DFT results

short-circuited Ru(0001)/Hf0.5Zr0.5O2(111)/Ru(0001) capacitor with a polar Pca2_1 film, 6 cation planes thick, ordered alloy, hcp Ru strained to fit the film, abrupt single-domain model, polarization counted from cubic fluorite, with Ta in place of all the outermost cations and 1/2 O added for each outermost cation at its top interface, polarized away from the top interface, at the interface that the polarization points toward | r²SCAN+rVV10 (remark: not checked against measurements) | distance between the film's outermost cation plane and the first electrode plane 2.77 Å | buckling of the first electrode layer 0.15 Å | net Bader charge on the half of the electrode adjacent to the interface -0.90 e/nm² | average Bader charge of the film's outermost O atoms -1.27 e | maximum vertical offset Δz of the film's O from its outermost cations (positive toward the electrode) 0.77 Å
a shorted capacitor of polar (Pca21) HfO2 (001) between Zr-ended ZrN(111) electrodes, 8 cation planes thick, rock-salt ZrN strained to fit the film, abrupt single-domain model, polarization counted from cubic fluorite, at the interface that the polarization points toward | r²SCAN+rVV10 (remark: not checked against measurements; the electrode is strained by up to 6.9%; the film reconstructed here) | distance between the film's outermost cation plane and the first electrode plane 2.69 Å | buckling of the first electrode layer 0.29 Å | net Bader charge on the half of the electrode adjacent to the interface 6.55 e/nm² | average Bader charge of the film's outermost O atoms -1.40 e | maximum vertical offset Δz of the film's O from its outermost cations (positive toward the electrode) 1.43 Å
a shorted capacitor of tetragonal (P4mm) BaTiO3 (001) between Pd(001) electrodes, 17 cation planes thick, ending in TiO2, fcc Pd strained to fit the film, abrupt single-domain model, at the interface that the polarization points toward | r²SCAN+rVV10 (remark: not checked against measurements) | distance between the film's outermost cation plane and the first electrode plane 2.05 Å | buckling of the first electrode layer 0.00 Å | net Bader charge on the half of the electrode adjacent to the interface -0.03 e/nm² | average Bader charge of the film's outermost O atoms -1.18 e | maximum vertical offset Δz of the film's O from its outermost cations (positive toward the electrode) -0.09 Å
short-circuited TaN(111)/Pca2_1-Hf0.5Zr0.5O2(001)/TaN(111) heterostructure with each electrode terminated by its Ta plane, 8 cation planes thick, ordered alloy, rock-salt TaN strained to fit the film, abrupt single-domain model, polarization counted from cubic fluorite, at the interface that the polarization points away from | r²SCAN+rVV10 (remark: not checked against measurements; an electrode reconstructed) | distance between the film's outermost cation plane and the first electrode plane 2.83 Å | buckling of the first electrode layer 0.09 Å | net Bader charge on the half of the electrode adjacent to the interface 5.06 e/nm² | average Bader charge of the film's outermost O atoms -1.35 e | maximum vertical offset Δz of the film's O from its outermost cations (positive toward the electrode) 1.57 Å
Al(111)/wz-AlN(0001)/Al(111) heterostructure under short-circuit conditions, 6 cation planes thick, fcc Al strained to fit the film, abrupt single-domain model, at the interface that the polarization points toward | r²SCAN+rVV10 (remark: not checked against measurements; an electrode reconstructed) | distance between the film's outermost cation plane and the first electrode plane 2.59 Å | buckling of the first electrode layer 0.16 Å | net Bader charge on the half of the electrode adjacent to the interface -3.35 e/nm² | average Bader charge of the film's outermost N atoms -2.41 e | maximum vertical offset Δz of the film's N from its outermost cations (positive toward the electrode) -0.59 Å
shorted capacitor of (0001)-oriented wurtzite-type AlN with (001)-oriented, SrO-terminated SrNbO3 electrodes, 8 cation planes thick, cubic perovskite SrNbO3 strained to fit the film, abrupt single-domain model, at the interface that the polarization points away from | r²SCAN+rVV10 (remark: not checked against measurements; the electrode is strained by up to 5.7%; an electrode reconstructed) | distance between the film's outermost cation plane and the first electrode plane 3.07 Å | buckling of the first electrode layer 1.05 Å | net Bader charge on the half of the electrode adjacent to the interface 4.75 e/nm² | average Bader charge of the film's outermost N atoms -2.31 e | maximum vertical offset Δz of the film's N from its outermost cations (positive toward the electrode) 0.65 Å
shorted capacitor of monoclinic (P21/c) Hf0.5Zr0.5O2 (001) between Si-ended CoSi2(001) electrodes, 8 cation planes thick, ordered alloy, clamped to the polar phase's lattice, twofold axis a along the polar phase's long axis, fluorite-type CoSi2 strained to fit the film, abrupt single-domain model, at the wider of its two interfaces | r²SCAN+rVV10 (remark: not checked against measurements; the electrode is strained by up to 5.1%) | distance between the film's outermost cation plane and the first electrode plane 2.59 Å | buckling of the first electrode layer 0.17 Å | net Bader charge on the half of the electrode adjacent to the interface 2.64 e/nm² | average Bader charge of the film's outermost O atoms -1.49 e | maximum vertical offset Δz of the film's O from its outermost cations (positive toward the electrode) 0.99 Å
PbTiO3(001) thin-film capacitor (polar tetragonal P4mm phase) with Rh-terminated RhAl(001) electrodes at zero bias (short circuit), 16 cation planes thick, ending in TiO2 below and PbO above, CsCl-type RhAl strained to fit the film, abrupt single-domain model, polarized toward the top interface, at the interface that the polarization points toward | r²SCAN+rVV10 (remark: not checked against measurements; the electrode is strained by up to 7.8%) | distance between the film's outermost cation plane and the first electrode plane 2.61 Å | buckling of the first electrode layer 0.07 Å | net Bader charge on the half of the electrode adjacent to the interface -1.71 e/nm² | average Bader charge of the film's outermost O atoms -1.16 e | maximum vertical offset Δz of the film's O from its outermost cations (positive toward the electrode) -0.44 Å
wurtzite Al0.67Sc0.33N(0001) film sandwiched between Al-terminated RhAl(001) electrodes under short-circuit conditions, 8 cation planes thick, ordered alloy with zigzag chains of the rarer cation, CsCl-type RhAl strained to fit the film, abrupt single-domain model, at the interface that the polarization points toward | r²SCAN+rVV10 (remark: not checked against measurements; the electrode is strained by up to 5.3%) | distance between the film's outermost cation plane and the first electrode plane 2.75 Å | buckling of the first electrode layer 0.16 Å | net Bader charge on the half of the electrode adjacent to the interface -3.52 e/nm² | average Bader charge of the film's outermost N atoms -2.23 e | maximum vertical offset Δz of the film's N from its outermost cations (positive toward the electrode) -0.49 Å
a shorted capacitor of polar (Pca21) Hf0.5Zr0.5O2 (001) between B-ended TiB2(0001) electrodes, 8 cation planes thick, ordered alloy, AlB2-type TiB2 strained to fit the film, abrupt single-domain model, polarization counted from cubic fluorite, at the interface that the polarization points toward | r²SCAN+rVV10 (remark: not checked against measurements; the film reconstructed here) | distance between the film's outermost cation plane and the first electrode plane 2.19 Å | buckling of the first electrode layer 0.42 Å | net Bader charge on the half of the electrode adjacent to the interface -1.38 e/nm² | average Bader charge of the film's outermost O atoms -1.37 e | maximum vertical offset Δz of the film's O from its outermost cations (positive toward the electrode) 0.54 Å
tetragonal P4mm PbTiO3(001) ferroelectric capacitor with Pt(001) electrodes under short-circuit boundary conditions, 17 cation planes thick, ending in PbO, at -2% biaxial strain, fcc Pt strained to fit the film, abrupt single-domain model, at the interface that the polarization points away from | r²SCAN+rVV10 (remark: not checked against measurements) | distance between the film's outermost cation plane and the first electrode plane 2.65 Å | buckling of the first electrode layer 0.32 Å | net Bader charge on the half of the electrode adjacent to the interface 1.01 e/nm² | average Bader charge of the film's outermost O atoms -1.02 e | maximum vertical offset Δz of the film's O from its outermost cations (positive toward the electrode) 0.53 Å
a shorted capacitor of wurtzite AlN (0001) between Zr-ended ZrB2(0001) electrodes, 8 cation planes thick, AlB2-type ZrB2 strained to fit the film, abrupt single-domain model, at the interface that the polarization points away from | r²SCAN+rVV10 (remark: not checked against measurements) | distance between the film's outermost cation plane and the first electrode plane 2.46 Å | buckling of the first electrode layer 0.00 Å | net Bader charge on the half of the electrode adjacent to the interface 6.73 e/nm² | average Bader charge of the film's outermost N atoms -2.35 e | maximum vertical offset Δz of the film's N from its outermost cations (positive toward the electrode) 0.65 Å